Q: What does WC give for La6TiVO12 in P-62m?
A: The density of states within about 0.4 eV of the Fermi level is 0.514 states/eV per atom, the spin polarisation near the Fermi level is 23.71 %, the largest spin moment on one atom is 1.680 μB and the energy of mixing from La3TiO6 and La3VO6 in the P-62m structure is -1.463 meV/atom.